EAM (force field) gives Ti4Pd (space group I4/mmm) (remark: doubtful: it relaxed to a cell whose proportions differ from the given one's by over 8%) a wavenumber of the lowest-lying optical phonon at the Brillouin zone centre (negative if imaginary) of 131.1 cm-1.
Stillinger-Weber (force field) predicts that Hg3Se2S (space group Cm) has a cell volume per atom of 27.1 A^3/atom.
HSE06 predicts that MgZn<sub>4</sub>S<sub>4</sub>Se (space group R3m, #160) (+1% isotropic strain within the (0001) plane) has a computed electronic band gap of 2.79 eV.
rVV10 predicts that Ti<sub>2</sub>S<sub>3</sub>Te (space group P3m1, #156) has an E<sub>f</sub> of -1.24 eV atom⁻¹.
MACE-MPA-0 (machine-learned potential) gives MnWB<sub>4</sub> (space group Immm, #71) a cell volume per atom of 8.1 A^3/atom.
r2SCAN gives YRhTe (space group F-43m, #216) a direction-averaged hole mass m<sub>h</sub> (harmonic mean) of 0.155 m_e.
PBEsol gives Y<sub>6</sub>In<sub>2</sub>GaP<sub>3</sub> (space group C2/m, #12) a polycrystalline P-wave velocity of 4.668 km s⁻¹, a polycrystalline shear wave velocity of 2.595 km s⁻¹ and a Debye temperature from elastic constants of 295.8 K.
PBEsol+D3(BJ) predicts that AlBP<sub>2</sub> (space group P3m1, #156) (uniaxially strained by +2% along [11-20]) has an energy difference ΔE with respect to the unstrained lattice of 3.376 meV atom⁻¹ and a uniaxial normal stress (compression negative) of 3.569 GPa.
r2SCAN predicts that LaNi<sub>2</sub>As<sub>2</sub> (space group I4/mmm, #139) (-1.5% isotropic strain within the (001) plane) (remark: without LO-TO splitting) has a top zone-centre optical mode of 243 cm-1.
r2SCAN predicts that Nb<sub>3</sub>W<sub>2</sub>Mo (space group P2/m, #10) (uniaxially strained by +0.75% along [001]) has a cell volume per atom of 16.8 A^3/atom.
HSE06 predicts that La2InTe (space group Cmcm) has a computed electronic band gap of 0.00 eV.
r2SCAN predicts that SrBrI (space group P4/nmm) has a unit-cell parameter a of 5.026 angstrom, a c-axis length of 8.349 angstrom, a theoretical density of 4.636 g cm⁻³ and an average nearest-neighbor distance of 3.223 angstrom.